(10-10)-oriented SrThCl6 surface (space group R-3), 9.8 Å thin film | PBEsol | average nearest-neighbor distance 2.658 Å | geometric slab thickness excluding atomic radii 11.04 Å | shortest interatomic distance 2.526 Å
A15 Nb3Al (space group Pm-3n) | r2SCAN | V/N 17.4 Å³/atom
Cd4AsSe2I (space group I-42m), point defect V_Cd (q = 0), 32-site supercell, all Δμ = 0 relative to the elemental phases | r2SCAN | formation energy 3.00 eV
Sn2TeSe6 (space group C2/m), sheet, 2 layers | r2SCAN+rVV10 | ionization potential (IP) 5.69 eV